Calculated properties

We ran DFT-r2SCAN on rhombohedral Cu5Mg in R32 and found that its a-axis length is 4.505 Å and its c is 12.69 Å.
When In substituting for Mg in Mg2Ni3As in P63/mmc (1 in 12) is calculated with PBEsol+DMFT, the long-time d-shell moment in the paramagnet (maximum over sites) is 0.083 μB and the largest equal-time local magnetic moment of any d shell is 0.960 μB.